Calculated properties

r2SCAN+rVV10 gives triclinic NaDyCl<sub>4</sub> (space group P-1, no. 2) a calculated density of 3.73 g/cm^3 and a formation energy with respect to competing phases of 0 meV atom⁻¹.

DFT-HSE06 gives 2H-LiNbS2 (space group P63/mmc) a computed band gap of 1.1 eV.

DFT-r2SCAN gives Ti2SnN (space group P63/mmc) a calculated density of 6.54 g/cm^3, a formation energy with respect to competing phases of 9 meV atom⁻¹, an atomization energy per atom of 5.50 eV atom⁻¹ and a density of states at the Fermi energy of 0.71 per eV per atom.

Boltzmann equation in the hybrid HSE06 gives monoclinic Sc<sub>3</sub>AsTe<sub>3</sub> (space group P2<sub>1</sub>/m, no. 11) (remark: without scattering by electrons) a κ<sub>ph</sub> anisotropy ratio (max/min, 300 K, HSE06-BTE) of 2.05, a lowest principal lattice thermal conductivity (LTC) at 300 K from an HSE06 phonon BTE calculation of 2.63 W/(m·K), an orientationally averaged κ<sub>ph</sub> at T = 300 K from the BTE with HSE06 force constants of 3.66 W/(m·K) and an average lattice thermal conductivity at 300 K for a grain size of 20 nm (HSE06) of 1.45 W/(m·K).